At the ωB97X-D3(BJ) level, the transition state for the gas-phase protolysis reaction RhF6 + CH3OH → Rh(CH3O)F5 + HF (quartet PES) (remark: a structure keeps a stray imaginary mode) shows a breaking Rh–F bond length of 2.38 Å, a Mayer bond order of the scissile rhodium–fluorine bond of 0.28, a breaking H–O bond length of 3.43 Å, a Mayer bond order of the scissile hydrogen–oxygen bond of 0.00, a bond-forming Rh···O distance of 2.90 Å and a Mayer bond order of the incipient Rh···O bond of 0.12.